Computed values

PBE0-D3(BJ)//ωB97X-D3(BJ) gives gaseous MgCp (name: (cyclopentadienyl)magnesium) (remark: not checked against measurements) a vertical ionization energy of 6.80 eV, an adiabatic ionization energy of 6.63 eV, a vertical electron affinity of 0.68 eV, an adiabatic electron affinity of 0.90 eV and an anion vertical detachment energy of 1.74 eV.
B2GP-PLYP-D3(BJ)//ωB97X-D3(BJ) predicts that gaseous RhCp(CO)(SMe2) (name: carbonyl(cyclopentadienyl)(dimethyl sulfide)rhodium) (remark: not checked against measurements) has a vertical ionization energy of 6.72 eV, an adiabatic ionization energy of 6.52 eV, an adiabatic electron affinity of 0.03 eV and an anion vertical detachment energy of 0.94 eV.